{"compound": "near-interface As vacancy at Al₂O₃ on cation-terminated In₀.₅Ga₀.₅As(001)", "system": "in the In₀.₅Ga₀.₅As slab, 4.8 Å away from its lower cation-terminated (001) boundary with Al₂O₃ (interface no. 2), bonded neighbours 2 Ga and 2 In", "method": "TASK", "remark": "one site in one model; one charge is only metastable; the defect moves or rebonds away from this site; includes a wider rearrangement of the stack; not converged with the cell's size; the same calculation in HSE06 missed its lab check", "transition level above valence band of In0.5Ga0.5As (-2/-3) [eV]": 0.99}